[r²SCAN] Ti4Re3Ni [#229]: volume = 15 Å³/atom
[Boltzmann equation in r2SCAN, with Ba's mass set to 300] Ba2Y2O5 [#55], temperature: 300, mass of: Ba, mass: 300.0: average lattice thermal conductivity at room temperature (BTE, r2SCAN) with the atomic mass of one element changed = 2.54 W/mK, maximum directional κL at room temperature from the r2SCAN phonon Boltzmann transport equation with one element's mass modified = 2.72 W/mK, minimum over directions of the lattice thermal conductivity κl at room temperature from r2SCAN Boltzmann transport with mass substitution on one element = 2.23 W/mK, ratio of maximum to minimum directional lattice thermal conductivity at room temperature from the Boltzmann transport equation with r2SCAN and an altered atomic mass for one element = 1.22, isotopically pure average lattice thermal conductivity at room temperature (r2SCAN, BTE, one element's mass changed) = 2.54 W/mK, mean relative phonon linewidth at room temperature (BTE, r2SCAN, one element's mass changed) = 4.02 %
[HSEsol] BiScO4 [#13]: net magnetic moment μ = 0.0 μB per atom
[r2SCAN, for the best-conducting or the mean polarisation] Y5Ge3C [#193] (remark: above a zero of ε1 at 0.72 eV that is too damped to count): first plasmon energy Ep (best-conducting or mean polarisation) = 14.92 eV
[HSE06+D3] HgCd2Se2S [#36]: heat of formation = -0.6 eV/atom
[strained cells' stresses (r2SCAN+rVV10)] Cd2TeS [#160]: longitudinal elastic constant supplied to AMSET = 69 GPa
[r2SCANh] Cu3ZnV4O14 [#1]: calculated minimum direct band gap = 2.88 eV, ρ = 3.91 g/cm³, energy above the lowest-energy combination of other phases = 2 meV per atom
[r²SCAN] Zr2Co6B [#225]: volume = 12 Å³/atom
[r²SCAN] AcMg [#221]: heat of formation = -0.1 eV/atom
[r²SCAN] RuNbO4 [#109]: heat of formation = -2.1 eV/atom
[HSE06] Sr3Ga4O9 [#35]: heat of formation = -2.4 eV/atom
[r²SCAN] La3Ag2Zn2Si4 [Immm]: ρph(300 K) along the best-conducting direction (r2SCAN) = 45.41 μΩ cm
[HSE06] Mg30CdZnO32 [#123]: calculated band gap with SOC = 5.73 eV, ρ = 3.90 g/cm³, energy above the lowest-energy combination of other phases = 17 meV per atom
[HSE06, on the structure from r2SCAN] CaCrO4 [I41/amd]: ε∞ (HSE06) = 3.26
[r²SCAN] (111) HfSnO4 surface [#13]: surface energy σ = 1.4 J m⁻²
[r²SCAN] La2Pd2In [#127]: net magnetic moment μ = 0.0 μB per atom